Simulation summary

With ωB97X-D3(BJ), we obtain for the reactant complex of the gas-phase ligand exchange BHCl2 + BH3 → BH2Cl + BH2Cl (spin singlet) a B–Cl separation for the bond created by the reaction of 3.06 Å and a Mayer bond index of the B-Cl bond that the reaction creates of 0.02.
Calculations on the gas-phase redistribution reaction BHCl$_{2}$ + BH$_{3}$ → 2 BH$_{2}$Cl with ωB97X-D3(BJ) yield a distance between the B and Cl atoms of the reacting bond in the first reactant of 1.74 Å, a Mayer bond order in reactant 1 of the B–Cl bond involved in the reaction of 1.32, a B Hirshfeld charge (first reactant) of 0.16 e, a second reactant's reacting B–H bond length of 1.20 Å, a Mayer bond order (MBO) of the reactive B–H bond in the second reactant of 0.98 and a Hirshfeld charge of the boron atom in the second reactant of 0.18 e.